Computed values

## Na5Fe6O12 (P-1), (114) slab
r2SCAN+U+rVV10 results
work function φ: 4.6 eV

## 2H-Ag, (10-10) slab
r²SCAN results
work function φ: 4.4 eV
measured: Ag (Fm-3m): work function 4.3 eV (bulk)

## CeNi3 (Pmma), (100) slab, non-spin-polarized
r2SCAN+rVV10 results
work function φ: 3.4 eV

## Hf2Ag2N (P-3m1), (0001) slab
r²SCAN results
work function φ: 3.8 eV

## ScRu2B2 (Fddd), (101) slab
r²SCAN results
work function φ: 3.8 eV

## Hf5Pd3 (P63/mcm), (0001) slab
r²SCAN results
work function φ: 3.6 eV

## Ni2IrGa3 (Cmmm), (041) slab, non-spin-polarized
r²SCAN results
work function φ: 4.7 eV

## Co2Ir3 (P63/mmc), (10-10) slab
r²SCAN results
work function φ: 5.2 eV

## HfNb3Se2 (P21/m), (001) slab
r2SCAN+rVV10 results
work function φ: 4.0 eV

## Hf16AgC12S8 (R-3m), (0001) slab
r²SCAN results
work function φ: 5.1 eV

## PdAlTe2 (I-42d), (100) slab
r2SCAN+rVV10 results
work function φ: 5.0 eV

## Sc2InO (Cmcm), (001) slab
r2SCAN+rVV10 results
work function φ: 3.3 eV

## CuAu2Hg2 (Cmmm), (010) slab
r²SCAN results
work function φ: 4.5 eV

## LaNi2SbP (P4/nmm), (111) slab, non-spin-polarized
r²SCAN results
work function φ: 4.1 eV

## Ti2CO (R-3m), (0001) slab
r²SCAN results
work function φ: 4.6 eV

## ScTi5N3 (C2/m), (100) surface
r²SCAN results
work function φ: 3.1 eV

## ZrPtGe (Pnma), (101) slab
r²SCAN results
work function φ: 3.8 eV

## CaIr2SiAs (P4/nmm), (201) slab
r²SCAN results
work function φ: 3.9 eV

## Sr3Ni4Ir2As6 (Immm), (011) surface, no spin
r²SCAN results
work function φ: 3.8 eV

## MnAuHg (I4mm), (110) surface
r²SCAN results
work function φ: 4.6 eV

## ScReN3 (Cmcm), (132) slab
r²SCAN results
work function φ: 4.4 eV

## LiThCu4 (Cmmm), (130) slab
r²SCAN results
work function φ: 3.2 eV

## NbTcTe (F-43m), (110) slab
r²SCAN results
work function φ: 3.8 eV

## MnGa2 (P-1), (001) surface
r²SCAN results
work function φ: 4.2 eV

## WIr (P2/m), (001) surface
PBEsol results
work function φ: 4.8 eV

## CsPdGa2 (R-3m), (0001) surface
r2SCAN+rVV10 results
work function φ: 1.7 eV

## PaRu2In (Fm-3m), (111) slab
r2SCAN+rVV10 results
work function φ: 4.3 eV

## Pd2RhSbTe2 (Pnma), (011) slab
r²SCAN results
work function φ: 4.8 eV

## cubic Laves phase YCo2 (Fd-3m), (100) surface
r²SCAN results
work function φ: 3.1 eV

## BaLa3GeN2 (Cmcm), (021) slab
r²SCAN results
work function φ: 2.3 eV

## CaPtGa2 (Cmcm), (112) slab
r²SCAN results
work function φ: 3.7 eV

## K4SnO (F-43m), (100) slab
r²SCAN results
work function φ: 2.0 eV